DFT results

Task: estimate the ωB97X-D3(BJ) result for the gas-phase oxidative addition Ir(EtCp)(CO) + SiH2Cl2 → IrH(SiHCl2)(EtCp)(CO).
Answer: internuclear distance R(Si-H) of the ruptured bond in the reaction product 2.51 Å, Mayer bond index for the cleaved Si-H bond in the product 0.10, r(Ir–Si) for the bond formed in the product 2.29 Å, Ir-Si Mayer BO (bond formed, product) 0.93, r(Ir–H) for the bond formed in the product 1.59 Å and Ir-H Mayer BO (bond formed, product) 0.82

Q: What does ωB97M-V/SMD//B3LYP-D4 give for the second intermediate in the aqueous cleavage of the Ge-Si bond of Ge(SiH3)(OH)2-SiH3 (a cluster model of SiGe) by OH⁻ (4 further explicit waters, etchant at 1 mol/L, associative path; at this point: with the bond broken and a new group on the center)?
A: The IAO net charge q(Ge) of the central atom is 1.31 e and the q_IAO(leaving Si) is -0.29 e.

Q: What does PBEsol ΔSCF on r2SCAN+rVV10 geometries give for an O atom (bonded to C and Hf, and to Ti of the surface; one of 3 alike) of intact adsorbed Hf(OMe)4 on TiO2(001) (anatase, hydroxylated, terminal OH at 4.7 nm⁻²) (coverage 0.78 × 10¹⁴ cm⁻²) (remark: its lab check passed, but had no case like this; the real surface's full reconstruction is left out)?
A: The O 1s BE (vs. E_vac of the adsorbate-free surface, one-point calibration to experiment) is 537.26 eV and the O 1s BE shift from the substrate signal is 1.57 eV.

Q: What does LAK ΔSCF on r2SCAN geometries give for an O atom (neighbours Zn at 1.92 Å (which has 4 O), Zn at 1.93 Å (4 O), Zn at 1.97 Å (4 O), Zn at 1.97 Å (3 O); 2.5 Å from the defect) at an O vacancy with one H 2.4 Å away (charge -1; as H on metal; the missing O was bonded to 1 In and 3 Zn; the metals nearest to the vacant site are In at 1.7 Å, Zn at 1.8 Å, Zn at 2.0 Å, Zn at 2.3 Å and In at 3.3 Å) in amorphous In-Zn oxide (In:Zn = 1:3) (remark: not checked against measurements; a learned potential made the glass; it may ionize in a larger cell; metals trap two of the electrons, and in HSE06 such forms are almost never as stable as charge +1; without the cell's charged background, about 0.2 eV higher per unit of positive charge)?
A: The O 1s binding energy relative to the average for oxygen in the defect-free film is -0.47 eV.

Task: estimate the LAK on r2SCAN geometries result for an In atom (bonded to 5 O; to 6 O without the defect; 2.47 Å from the defect) at an O vacancy holding one H (charge -1; as H on metal; the missing O was bonded to 2 In and 2 Zn; nearest metals Zn at 1.5 Å, In at 1.7 Å, Zn at 2.1 Å, In at 2.5 Å and In at 3.5 Å) in amorphous 2:1:3 indium-gallium-zinc oxide (remark: such values missed their lab check, which had only other elements; a learned potential made the glass; it may ionize in a larger cell; metals trap two of the electrons, and in HSE06 such forms are almost never as stable as charge +1).
Answer: ¹¹⁵In NMR quadrupolar coupling parameter C_Q 189 MHz

Q: What does optB88-vdW//rev-vdW-DF2 give for Al(C2H5)3* → Al(C2H5)2* + C2H5* on I-precovered (5.2 nm⁻²) Al/Sc-terminated Al3Sc(111) (slab cell with a surface area of 1.16 nm²) (remark: the same calculation in rev-vdW-DF2 missed its lab check on clean surfaces' barriers; the saddle has no imaginary mode on a rigid slab)?
A: The barrier height from the adsorbed reactant to the transition state is 0.46 eV.

Task: estimate the rev-vdW-DF2 result for decomposition of adsorbed CHCHCHCC to adsorbed C2H2 and adsorbed CHCC on Hf/N-terminated HfN(100) (remark: not checked against measurements).
Answer: reaction energy for separately adsorbed reactants and products 0.96 eV

Q: What does PBEsol (partly with r2SCAN force constants) + T-matrix and Boltzmann transport give for a vacancy on Sb's site in zinc-blende GaSb [F-43m] (charge +3, no free-carrier scattering, 1e20 defects/cm³) (remark: the same calculation in r2SCAN missed its lab check on dopants that give free carriers; the defect's scattering is probably a little low; the host's gap nearly or wholly closes in this functional; a lower structure may have been missed; this charge state may not be the stable one)?
A: The lattice thermal conductivity κL at 200 K is 10.6 W m-1 K-1, the lattice thermal conductivity κL at 400 K is 6.89 W m-1 K-1 and the lattice thermal conductivity κL at 600 K is 5.16 W m-1 K-1.

Q: What does harmonic transition-state theory on rev-vdW-DF2 give for the surface step SiI3N(C(CH3)(NCH(CH3)2))(CH(CH3)2)* → SiI3* + iPr-amd* on Ni/Si-terminated NiSi (010) (cell setting b < a < c) (iPr-amd: N,N'-diisopropylacetamidinate) (remark: this method missed its lab check on barriers; an adsorbate has partly split; the surface itself rearranges; a lower path, on which other bonds change too, may exist; only an estimate, as no saddle converged; further bonds break past the saddle)?
A: The log₁₀(k_−1/s⁻¹), reverse step, per site with θ = 1 for each reacting adsorbate, T = 300 °C is -16.9.

Q: What does LAK ΔSCF on r2SCAN geometries give for an O atom (neighbours In at 2.04 Å (which has 5 O), In at 2.11 Å (5 O), In at 2.14 Å (5 O); 2.62 Å from the defect) at an O vacancy (charge +2; the missing O was bonded to 4 In; nearest metals In at 2.1 Å, In at 2.4 Å, In at 2.4 Å, In at 2.7 Å and In at 3.6 Å) in amorphous 10:1:1 indium-gallium-zinc oxide (remark: not checked against measurements; a learned potential made the glass; without the cell's charged background, about 0.2 eV higher per unit of positive charge)?
A: The O 1s binding energy relative to the average for oxygen in the defect-free film is -0.20 eV.

Q: What does HSE06 on r2SCAN geometries give for an O atom (bonded to 2 In and 1 Ga; 3.26 Å from the defect) at interstitial H (charge -1; as H on metal; nearest metals In at 1.8 Å, Zn at 2.5 Å, Ga at 2.9 Å, In at 3.1 Å and Ga at 3.1 Å) in InGaZnO4 (amorphous, quench rate = 3 K/ps) (remark: such values missed their lab check; a learned potential made the glass; usually not the lowest form at this charge; includes a lasting rearrangement of the glass)?
A: The nuclear quadrupole coupling constant C_Q of ¹⁷O is 5.24 MHz.

Task: estimate the r2SCAN + one-dimensional multiphonon theory with HSE06 coupling result for a B-on-N antisite defect in c-BN (spin magnetic moments of 1 and 2 μB in charge states +1 and 0, respectively) (remark: the spin is unsure; from an extrapolated curve; such values missed their lab check badly, and real capture can be far faster).
Answer: hole capture cross section by direct multiphonon emission at 300 K for the defect in charge state 0 2e-14 cm²